First-principles data

With r2SCAN, we obtain for ZrFeNiSi2 (I-4m2) a permittivity at 633 nm (ε1) of 2.1 and a permittivity at 633 nm (ε2) of 16.